DFT-r2SCAN predicts that an In atom (bonded to 5 O; 3.55 Å from the defect) at an O vacancy (charge 0; the missing O was bonded to 2 In and 1 Ga; nearest metals Ga at 1.6 Å, In at 1.7 Å, In at 2.5 Å, In at 3.5 Å and In at 3.5 Å) in melt-quenched amorphous InGaZnO4 (quench rate 270 K/ps) (remark: such values missed their lab check, which had only other elements; a learned potential made the glass) has a quadrupole coupling C_Q of ¹¹⁵In of 171 MHz and a field-gradient asymmetry η of 0.88.
DFT-r2SCAN predicts that an In atom (bonded to 5 O; 3.48 Å from the defect) at an O vacancy (charge +2; the missing O was bonded to 3 In; nearest metals In at 2.2 Å, In at 2.5 Å, Ga at 2.7 Å, Zn at 2.7 Å and Zn at 2.8 Å) in amorphous oxide with a metal composition of In:Ga:Zn = 2:1:1 (remark: such values missed their lab check, which had only other elements; a learned potential made the glass; includes a lasting rearrangement of the glass) has a quadrupole coupling C_Q of ¹¹⁵In of -61 MHz and a field-gradient asymmetry η of 0.36.